DFT results

| Crystal | Case | Method | Remark | CBM effective mass [mₑ] |
|---|---|---|---|---|
| macedonite (PbTiO3) | uniaxially strained by +0.8% along [110] | optB88-vdW | doubtful | 0.78 |